Calculated properties

r2SCAN gives an In atom (bonded to 6 O; 3.98 Å from the defect) at interstitial H (charge -1; as H on metal; nearest metals Ga at 1.6 Å, Zn at 1.8 Å, In at 2.5 Å, Zn at 2.7 Å and Ga at 3.1 Å) in amorphous In-Ga-Zn oxide (In:Ga:Zn = 4:1:1) (remark: not checked against measurements; a learned potential made the glass; usually not the lowest form at this charge; includes a lasting rearrangement of the glass; without the cell's charged background, about 0.2 eV higher per unit of positive charge; with the core hole its sign may differ) an In 1s XPS binding energy shift (initial-state approximation) referenced to the mean of all In sites in the defect-free film of -0.62 eV and an In 1s binding energy shift in the initial-state approximation, relative to the same atom without the defect of -0.03 eV.
r2SCAN gives an In atom (neighbours O at 2.10, 2.17, 2.18, 2.18 and 2.26 Å; nearest metal In at 3.27 Å) in non-crystalline In–Ga–Zn oxide with [In]:[Ga]:[Zn] = 3:1:1 (defect-free, quenched sample 8) (remark: not checked against measurements; a learned potential made the glass) an In 1s XPS binding energy shift (initial-state approximation) referenced to the mean of all In sites in the defect-free film of 0.50 eV.
r2SCAN gives an In atom (bonded to 7 O; 3.68 Å from the defect) at interstitial H (charge -1; as a hydroxyl; nearest metals In at 2.6 Å, In at 2.7 Å, In at 2.7 Å, In at 2.7 Å and In at 2.9 Å) in amorphous In2O3 (a-In2O3) (remark: not checked against measurements; a learned potential made the glass; it may ionize in a larger cell; metals trap two of the electrons, and in HSE06 such forms are almost never as stable as charge +1; without the cell's charged background, about 0.2 eV higher per unit of positive charge; with the core hole its sign may differ) an In 1s XPS binding energy shift (initial-state approximation) referenced to the mean of all In sites in the defect-free film of -0.40 eV and an In 1s binding energy shift in the initial-state approximation, relative to the same atom without the defect of -0.15 eV.
r2SCAN predicts that an In atom (bonded to 5 O; 3.44 Å from the defect) at an O vacancy (charge +2; the missing O was bonded to 3 In; nearest metals In at 2.5 Å, In at 2.6 Å, In at 2.6 Å, In at 3.4 Å and In at 3.4 Å) in amorphous oxide of In and Zn in the atomic ratio 5:1 (remark: not checked against measurements; a learned potential made the glass; without the cell's charged background, about 0.2 eV higher per unit of positive charge; with the core hole its sign may differ) has an In 1s XPS binding energy shift (initial-state approximation) referenced to the mean of all In sites in the defect-free film of 0.01 eV and an In 1s binding energy shift in the initial-state approximation, relative to the same atom without the defect of 0.12 eV.